Computed values

r²SCAN run on Ca₂YAgAu₂In₃ (Amm2) finished: nearest neighbours (Ag–In) = 2.85 Å, nearest neighbours (Au–In) = 2.93 Å, nearest neighbours (Y–Au) = 3.05 Å, nearest neighbours (Ca–Au) = 3.10 Å
r²SCAN run on WFe₂Pt₃ (P4/mmm) finished: nearest neighbours (Fe–Pt) = 2.68 Å, nearest neighbours (W–W) = 2.73 Å
r2SCAN+U run on LiTlMoF₆ (C2) finished: nearest neighbours (Mo–F) = 1.94 Å, nearest neighbours (Li–F) = 1.98 Å, nearest neighbours (Tl–F) = 2.72 Å
r2SCAN+rVV10 run on Ca₃SbAs (Cmce) finished: nearest neighbours (Ca–As) = 2.91 Å, nearest neighbours (Ca–Sb) = 3.23 Å
r²SCAN run on La₂AgAuSi₂ (P6̄m2) finished: nearest neighbours (Ag–Si) = 2.55 Å, nearest neighbours (Au–Si) = 2.55 Å, nearest neighbours (La–Si) = 3.29 Å
r²SCAN run on Sc2NiIr5B2 (P4/mbm) finished: nearest neighbours (Ir–B) = 2.17 Å, nearest neighbours (Ni–Ir) = 2.59 Å, nearest neighbours (Sc–B) = 2.60 Å
r²SCAN run on Ti₂VIr (P4/mmm) finished: nearest neighbours (Ti–Ir) = 2.69 Å, nearest neighbours (Ti–V) = 2.69 Å
r²SCAN run on V₅Co (Cmmm) finished: nearest neighbours (V–Co) = 2.50 Å, nearest neighbours (V–V) = 2.50 Å